Computed values

PBE gives Li$_2$ZrRh$_4$Bi (space group R$\bar{3}$m, rhombohedral) an enthalpy of formation of -0.5 eV per atom. r2SCAN predicts that ordered Ta$_{0.75}$Nb$_{0.25}$W (space group Pmmm, orthorhombic) has an enthalpy of formation of -0.1 eV per atom. PW91 predicts that HfSi$_2$N$_4$ (space group Pm, monoclinic) (remark: doubtful: it includes the strain energy of another functional's geometry) has an enthalpy of formation of -1.0 eV per atom. PET-OMAD-S (machine-learned potential) gives InGaPSb (space group R3m) an enthalpy of formation of -0.1 eV per atom. rev-vdW-DF2 gives a sheet of In2TeSe (space group P63mc) (1 layer) an enthalpy of formation of -0.3 eV per atom. r2SCAN predicts that ordered Ga$_{0.5}$Al$_{0.5}$Sb$_{0.5}$As$_{0.5}$ (space group I2$_1$2$_1$2$_1$, orthorhombic) (remark: doubtful: it includes the strain energy of another functional's geometry) has an enthalpy of formation of -0.4 eV per atom. PBEsol predicts that orthorhombic indium monosulfide has an enthalpy of formation of -0.6 eV per atom. In the lab, it shows a formation enthalpy of -138.1 kJ/mol (298.15 K). SevenNet-0 (machine-learned potential) gives LuAlO3 (space group R3c) an enthalpy of formation of -3.4 eV per atom. PBE gives CoNiGeSi (space group Pmn2$_1$, orthorhombic) (remark: doubtful: it includes the strain energy of another functional's geometry) an enthalpy of formation of -0.4 eV per atom. PBEsol predicts that Y2Sc3N5 (space group I4/mmm) has an enthalpy of formation of -1.9 eV per atom. rVV10 predicts that an ultrathin sheet of PbAs$_2$Se$_2$Te$_2$ (space group R$\bar{3}$m, rhombohedral) (number of layers: 1) has an enthalpy of formation of -0.1 eV per atom. PBE predicts that In4Al2P3As3 (space group Cm) has an enthalpy of formation of -0.3 eV per atom.